Calculated properties

* MgGeAs2 in I-42d, interstitial H: r2SCAN with HSE06 band edges zero-phonon line (ZPL) for electron capture at q = 0 0.89 eV, Franck–Condon shift for electron capture at charge 0 1.23 eV
* tetragonal AgAs2In3S2(001) surface in P-4m2, outermost layer a half-occupied layer of Ag, subsurface S: r2SCAN+rVV10 γ_surf 0.37 J m⁻²
* orthorhombic LiSbYb in Pnma, Cu in dilute solid solution: DFT (r2SCAN) (remark: it replaces Li; with a chemical potential of -0.82 eV for the replaced atom) dissolution energy from the elemental solute 0.18 eV
* Cu3Ga3Te4Se2 in C2, Cu vacancy, site 4c at 0.04 0 0.29: DD-RSH-CAM acceptor ionization energy (0/-) 0.03 eV, (0/-) charge transition level below the CBM 1.64 eV
* cubic rubidium cadmium fluoride(100) surface, outermost layer CdF2, subsurface RbF, from the bulk band edges: DFT (r2SCAN) valence band maximum below the vacuum level 6.57 eV
* bulk 2H-molybdenum disulfide, interstitial zinc (Zn(i)) diffusion, 2+ charge state: RPA+ on r2SCAN's orbitals (remark: this method missed its lab check) (0 0 1) in-plane migration barrier 0.51 eV
* monoclinic Bi2O6S in C2/c, neutral oxygen monovacancy (V(O)), at (0.01, 0.25, 0.4), Wyckoff 8f, μ_O at the O-rich limit: DFT (r2SCAN) E_f (unrelaxed) 3.15 eV, change in total magnetic moment 0.0 Bohr magnetons
* AgCd2AlO4 in I-42m, (001) surface, ending in half a plane of Cd over 2 O, from the bulk band edges: hybrid DFT (HSE06) valence band maximum below the vacuum level 5.70 eV
* tetragonal Ag2BeSe4Sn in I-42m, chromium dopant on a tin site (Cr(Sn)), under the most favorable growth conditions for the defect: r2SCAN+rVV10 with HSE06 band edges (remark: further charges may be stable) formation energy ΔEf with the Fermi level at the center of the bandgap 1.17 eV
* rutile molybdenum dioxide in P4_2/mnm: r2SCAN+U local magnetic moment on Mo 1.24 Bohr magnetons, local magnetic moment on O -0.06 Bohr magnetons
* α-quartz germanium dioxide in P3_121, interstitial beryllium (Be(i)) diffusion, 2+ charge state: hybrid DFT (HSE06) Em along [0 0 1] 0.50 eV
* orthorhombic ordered Sn0.75Ge0.25O2 in Immm, antimony dopant on a germanium site (Sb(Ge)): r2SCAN with HSE06 band edges (remark: Its formation energy is below zero at every Fermi level, so either the crystal takes up this defect in bulk, or a competing phase that would limit it isn't listed) (+/0) charge transition level above the VBM 2.85 eV, donor ionization energy (+/0) 0.02 eV
* 2H-tungsten ditelluride in P6_3/mmc, vanadium dopant on a tungsten site: r2SCAN+rVV10 with HSE06 band edges acceptor ionization energy (0/-) 0.33 eV, (0/-) charge transition level below the CBM 0.91 eV
* alpha-gallium nitride, magnesium dopant on a gallium site next to a lithium dopant on a gallium site (Mg(Ga)–Li(Ga)): hybrid DFT (HSE06) (remark: the host may rearrange around Li_Ga–Mg_Ga(0)) pairing energy (positive means attraction) for neutral defects 0.86 eV
* tetragonal Ge2Rh2Yb(101) surface in I4/mmm, outermost layer Rh, subsurface Ge: DFT (r2SCAN) workfunction 4.83 eV
* orthorhombic nickel selenite in Pnma: r2SCAN+U energy above the convex hull 17 meV atom⁻¹, ρ 5.59 g/cm³